Calculated properties

Au4Nb [I4/mmm, tetragonal] by r2SCAN meta-GGA -> computed band gap with spin-orbit coupling 0.00 eV
MgAlO5P [P21/c, monoclinic] by r2SCAN meta-GGA -> electron mass (at 19° from the normal to the bc plane) 0.51 m_e, electron mass (across that direction) 0.50 m_e